SrPt2SnBi in P21/m; r2SCAN+rVV10; platinum 5d occupation number per atom 9.2; occupied Pt 5d band centre relative to E$_F$ -3.32 eV; tin 5s occupation number per atom 1.5; occupied Sn 5s band centre relative to E$_F$ -7.93 eV; tin 5p occupation number per atom 2.9; occupied Sn 5p band centre relative to E$_F$ -3.48 eV
trigonal YSiBO$_5$ in P3$_1$, trigonal; r²SCAN; electron density-of-states effective mass 2.5 mₑ; effective density of states in the conduction band at 300 K 1e+20 cm⁻³; gap to the next-higher conduction band 0.00 eV; hole effective mass 2.7 mₑ; m$_{dh}$* 8.3 mₑ; effective density of states in the valence band at 300 K 6e+20 cm⁻³
TaNi4Ir in F-43m; r²SCAN; mean local plus induced spin moment per Ni atom 0.37 Bohr magnetons; mean local plus induced spin moment per Ir atom 0.19 Bohr magnetons
hexagonal Cs$_2$Pd$_3$S$_4$ in P6$_3$/mmc, hexagonal; r2SCAN+rVV10 shifted to the HSE06 gap; calculated absorption onset energy minus bandgap 0.18 eV; threshold energy for direct absorption of 10 per micrometer 2.77 eV; absorption coefficient at 589 nm from direct transitions 0.00 per μm; ideal solar cell efficiency for a 0.5 μm thick absorber with direct absorption only 10.8 %